First-principles data

hexagonal Nb5Si3, H_i defect by r2SCAN => binding energy of one added H atom 0.93 eV, volume that one added H atom takes up -1.0 Å³, change of the cell's net moment with one H atom added 0.00 μB
orthorhombic NRhTi3 (Cmcm), H_i defect by r2SCAN => binding energy of one added H atom 0.49 eV, volume that one added H atom takes up 1.2 Å³, change of the cell's net moment with one H atom added 0.00 μB
Ni2Si3 (P63/mmc), interstitial H by LDA => binding energy of one added H atom -0.58 eV, volume that one added H atom takes up 3.3 Å³, change of the cell's net moment with one H atom added 0.00 μB
hexagonal NNi3, H_i defect by r2SCAN => binding energy of one added H atom 0.02 eV, volume that one added H atom takes up 2.0 Å³, change of the cell's net moment with one H atom added 0.00 μB
TaNi6Al (P63/mmc), interstitial H by r2SCAN => binding energy of one added H atom -0.06 eV, volume that one added H atom takes up 2.3 Å³, change of the cell's net moment with one H atom added 0.00 μB
orthorhombic Ag2In3K (Cmcm), H_i defect by r2SCAN => binding energy of one added H atom -0.08 eV, volume that one added H atom takes up 1.4 Å³, change of the cell's net moment with one H atom added 0.00 μB
TiNiP (Pnma), interstitial H by OFR2 => binding energy of one added H atom -0.60 eV, volume that one added H atom takes up 2.5 Å³, change of the cell's net moment with one H atom added 0.00 μB
monoclinic CoLa2 (C2/m), H_i defect by r2SCAN+rVV10 => binding energy of one added H atom 0.84 eV, volume that one added H atom takes up -1.5 Å³, change of the cell's net moment with one H atom added 0.00 μB
o-BFe3, H_i defect by r2SCAN => binding energy of one added H atom -0.28 eV, volume that one added H atom takes up 1.5 Å³, change of the cell's net moment with one H atom added -0.18 μB, net moment lost on adding one H atom 0.18 μB
Hf2Ta2C3 (C2/m), interstitial H by r2SCAN => binding energy of one added H atom 0.34 eV, volume that one added H atom takes up 0.4 Å³, change of the cell's net moment with one H atom added 0.00 μB
tetragonal AsTiZr (I4/mmm), H_i defect by r2SCAN => binding energy of one added H atom 0.75 eV, volume that one added H atom takes up 1.0 Å³, change of the cell's net moment with one H atom added 0.00 μB
rhombohedral Cu6Pd12Sn (R-3), H_i defect by r2SCAN => binding energy of one added H atom 0.09 eV, volume that one added H atom takes up 2.9 Å³, change of the cell's net moment with one H atom added 0.00 μB
orthorhombic SbSc3Te2 (Immm), H_i defect by r2SCAN+rVV10 => binding energy of one added H atom -0.34 eV, volume that one added H atom takes up 6.4 Å³, change of the cell's net moment with one H atom added 0.00 μB
Zr2NiGa3 (Cm), interstitial H by r2SCAN => binding energy of one added H atom 0.46 eV, volume that one added H atom takes up 1.1 Å³, change of the cell's net moment with one H atom added 0.00 μB
rock-salt InP, H_i defect by r2SCAN => binding energy of one added H atom -0.33 eV, volume that one added H atom takes up 7.7 Å³, change of the cell's net moment with one H atom added 0.00 μB
rhombohedral ordered Zr0.75Ti0.25N (R-3m), H_i defect by r2SCAN => binding energy of one added H atom -1.51 eV, volume that one added H atom takes up 2.9 Å³, change of the cell's net moment with one H atom added 0.00 μB
tetragonal AgCu3 (P4/nmm), H_i defect by r2SCAN => binding energy of one added H atom -0.38 eV, volume that one added H atom takes up 2.5 Å³, change of the cell's net moment with one H atom added 0.00 μB
monoclinic Ca2GePt6 (C2/m), H_i defect by r2SCAN => binding energy of one added H atom -0.02 eV, volume that one added H atom takes up 3.7 Å³, change of the cell's net moment with one H atom added 0.00 μB
orthorhombic Ga4MgNa (Immm), H_i defect by r2SCAN => binding energy of one added H atom -0.23 eV, volume that one added H atom takes up 6.2 Å³, change of the cell's net moment with one H atom added 0.00 μB
orthorhombic AsInSr (Pnma), H_i defect by r2SCAN (remark: in a cell of 12 atoms) => binding energy of one added H atom -0.43 eV, volume that one added H atom takes up 1.1 Å³
NaCl-type BiSc, H_i defect by r2SCAN+rVV10 => binding energy of one added H atom -0.89 eV, volume that one added H atom takes up 2.4 Å³
hexagonal PbPdPr (P-62m), H_i defect by r2SCAN (remark: 4f moments left out) => binding energy of one added H atom 0.52 eV, volume that one added H atom takes up 2.3 Å³, change of the cell's net moment with one H atom added 0.00 μB
zeta′-Ag2Ga, H_i defect by MS2 (remark: in a cell of 18 atoms) => binding energy of one added H atom -1.22 eV, volume that one added H atom takes up 6.8 Å³
orthorhombic InTe4Y5 (Immm), H_i defect by r2SCAN+rVV10 => binding energy of one added H atom 0.05 eV, volume that one added H atom takes up 1.4 Å³